CaAg2Ge (calcium silver germanide) (No. 129)
functional: DFT (r2SCAN)
mean Bader charge (Ca): 1.43 e
mean Bader charge (Ag): -0.26 e
mean Bader charge (Ge): -0.91 e

C10H9BrO2 (No. 2)
functional: r²SCAN+rVV10
mean Bader charge (C): 0.13 e
mean Bader charge (H): 0.14 e
mean Bader charge (O): -1.22 e
mean Bader charge (Br): -0.11 e

KNa3(SeO3)2 (P-3)
functional: DFT (r2SCAN)
mean Bader charge (K): 0.85 e
mean Bader charge (Na): 0.89 e
mean Bader charge (Se): 1.95 e
mean Bader charge (O): -1.24 e

HfTiIr2As2 (Pm)
functional: DFT (r2SCAN)
mean Bader charge (Hf): 1.79 e
mean Bader charge (Ti): 1.54 e
mean Bader charge (Ir): -1.31 e
mean Bader charge (As): -0.36 e

Ta3TeI4Br3 (No. 156)
functional: r²SCAN+rVV10
mean Bader charge (Ta): 1.36 e
mean Bader charge (Te): -0.48 e
mean Bader charge (I): -0.49 e
mean Bader charge (Br): -0.54 e

C8H16Cu4I4S4 (No. 85)
functional: r²SCAN+rVV10
mean Bader charge (Cu): 0.35 e
mean Bader charge (C): -0.10 e
mean Bader charge (H): 0.06 e
mean Bader charge (S): 0.00 e
mean Bader charge (I): -0.41 e

Rb3TaTe4 (I-43m)
functional: r²SCAN+rVV10
mean Bader charge (Rb): 0.79 e
mean Bader charge (Ta): 1.48 e
mean Bader charge (Te): -0.97 e

intermetallic RaSr3Pb2 (No. 26)
functional: DFT (r2SCAN)
mean Bader charge (Ra): 1.12 e
mean Bader charge (Sr): 1.27 e
mean Bader charge (Pb): -2.46 e

Y2ScNiCu2Al3 (Amm2)
functional: DFT (r2SCAN)
mean Bader charge (Y): 1.58 e
mean Bader charge (Sc): 1.54 e
mean Bader charge (Ni): -2.80 e
mean Bader charge (Cu): -1.73 e
mean Bader charge (Al): 0.52 e

K2BeVSe4 (potassium beryllium vanadium selenide) (No. 70)
functional: r²SCAN+rVV10
mean Bader charge (K): 0.83 e
mean Bader charge (Be): 1.62 e
mean Bader charge (V): 1.39 e
mean Bader charge (Se): -1.17 e

ZnSi2P3 (No. 44)
functional: DFT (r2SCAN)
mean Bader charge (Zn): 0.66 e
mean Bader charge (Si): 1.80 e
mean Bader charge (P): -1.42 e

Y3PdGa3 (C2/m)
functional: DFT (r2SCAN)
mean Bader charge (Y): 1.63 e
mean Bader charge (Pd): -1.37 e
mean Bader charge (Ga): -1.17 e

La3Rh2Pd2Ge4 (lanthanum rhodium palladium germanide) (No. 71)
functional: DFT (r2SCAN)
mean Bader charge (La): 1.59 e
mean Bader charge (Rh): -0.66 e
mean Bader charge (Pd): -0.94 e
mean Bader charge (Ge): -0.40 e

Zr5RuRh2 (Pbam)
functional: DFT (r2SCAN)
mean Bader charge (Zr): 1.12 e
mean Bader charge (Ru): -1.81 e
mean Bader charge (Rh): -1.89 e

intermetallic Y12Co5Ga (No. 71)
functional: DFT (r2SCAN)
mean Bader charge (Co): -2.04 e
mean Bader charge (Ga): -2.41 e

NaLa2InS5 (Cmc21)
functional: DFT (r2SCAN)
mean Bader charge (Na): 0.85 e
mean Bader charge (La): 1.95 e
mean Bader charge (In): 1.33 e
mean Bader charge (S): -1.22 e

LiAuThTe3 (lithium gold thorium telluride) (No. 63)
functional: r²SCAN+rVV10
mean Bader charge (Li): 0.90 e
mean Bader charge (Au): -0.63 e
mean Bader charge (Th): 2.01 e
mean Bader charge (Te): -0.76 e

ordered Hg0.5Cd0.5S (No. 62)
functional: r²SCAN+rVV10
mean Bader charge (Hg): 0.59 e
mean Bader charge (Cd): 0.98 e
mean Bader charge (S): -0.78 e

intermetallic Sr3Pd2Ag3 (No. 63)
functional: DFT (r2SCAN)
mean Bader charge (Sr): 1.36 e
mean Bader charge (Pd): -0.98 e
mean Bader charge (Ag): -0.71 e

C3H11N6O3PS2 (No. 2)
functional: r²SCAN+rVV10
mean Bader charge (C): 2.02 e
mean Bader charge (H): 0.49 e
mean Bader charge (P): 2.71 e
mean Bader charge (O): -1.27 e
mean Bader charge (N): -1.40 e
mean Bader charge (S): -0.99 e

intermetallic Sm3Rh2 (No. 148)
functional: DFT (r2SCAN)
mean Bader charge (Sm): 1.21 e
mean Bader charge (Rh): -1.81 e

PbLi2GeBr6 (No. 146)
functional: r²SCAN+rVV10
mean Bader charge (Li): 0.91 e
mean Bader charge (Pb): 1.21 e
mean Bader charge (Ge): 1.03 e
mean Bader charge (Br): -0.68 e

Na2Sc2ThTe6 (sodium scandium thorium telluride) (No. 12)
functional: r²SCAN+rVV10
mean Bader charge (Na): 0.85 e
mean Bader charge (Sc): 1.71 e
mean Bader charge (Th): 2.05 e
mean Bader charge (Te): -1.20 e

ordered Sr2.5Ca0.5Sb2 (No. 12)
functional: r²SCAN+rVV10
mean Bader charge (Sr): 1.37 e
mean Bader charge (Ca): 1.40 e
mean Bader charge (Sb): -2.06 e

ScHf2Co4Si4 (scandium hafnium cobalt silicide) (No. 71)
functional: DFT (r2SCAN)
mean Bader charge (Sc): 1.57 e
mean Bader charge (Hf): 1.65 e
mean Bader charge (Co): -0.61 e
mean Bader charge (Si): -0.61 e

Sc3RuB7 (scandium ruthenium boride) (No. 63)
functional: DFT (r2SCAN)
mean Bader charge (Sc): 1.61 e
mean Bader charge (Ru): -0.02 e
mean Bader charge (B): -0.69 e

Hf5Co4Zn (P4/mmm)
functional: DFT (r2SCAN)
mean Bader charge (Hf): 1.32 e
mean Bader charge (Co): -1.37 e
mean Bader charge (Zn): -1.09 e

Cs2PbCdF6 (Fm-3m)
functional: DFT (r2SCAN)
mean Bader charge (Cs): 0.92 e
mean Bader charge (Pb): 1.58 e
mean Bader charge (Cd): 1.49 e
mean Bader charge (F): -0.82 e

Hf2PdSi2 (P4/mbm)
functional: DFT (r2SCAN)
mean Bader charge (Hf): 1.52 e
mean Bader charge (Pd): -1.13 e
mean Bader charge (Si): -0.95 e

WCa3O5Cl2 (No. 62)
functional: DFT (r2SCAN)
mean Bader charge (Ca): 1.62 e
mean Bader charge (W): 3.04 e
mean Bader charge (O): -1.25 e
mean Bader charge (Cl): -0.83 e

intermetallic Sr7Pd2Ag2 (No. 44)
functional: DFT (r2SCAN)
mean Bader charge (Sr): 1.16 e
mean Bader charge (Pd): -2.26 e
mean Bader charge (Ag): -1.78 e

RbSbB2O6 (No. 31)
functional: DFT (r2SCAN)
mean Bader charge (Rb): 0.90 e
mean Bader charge (Sb): 3.27 e
mean Bader charge (B): 2.43 e
mean Bader charge (O): -1.50 e